Calculations on CuLiRb2Te2 in No. 115 with r2SCAN+rVV10 yield a density of 4.62 g/cm³, an energy above competing phases of 49 meV/atom and a cohesive energy of 2.99 eV/atom.